Computed values

BiW2Se3SBr2Cl (P1) | HSE | computed energy gap 0.91 eV